First-principles data

methylated amorphous SiO₂ as a model for SiOCH, with 2.8 Si–CH₃ nm⁻² and 1.4 OH nm⁻², reaction Co(CO)3(NO) → Co(CO)2(NO)* + CO, 1.45 nm² supercell, gas pressure 10 Pa / transition-state theory on optB88-vdW//r2SCAN+rVV10 (remark: r2SCAN+rVV10 missed its lab check on sticking probabilities; one patch of a glass that a learned potential made; the slab may have a lower form) / base-10 logarithm of the per-site net rate in s⁻¹ at 150 °C, assuming no competing reactions -9.7 / base-10 logarithm of the per-site net rate in s⁻¹ at 250 °C, assuming no competing reactions -7.8 / base-10 logarithm of the per-site net rate in s⁻¹ at 350 °C, assuming no competing reactions -6.4 / base-10 logarithm of the per-site net rate in s⁻¹ at 450 °C, assuming no competing reactions -5.4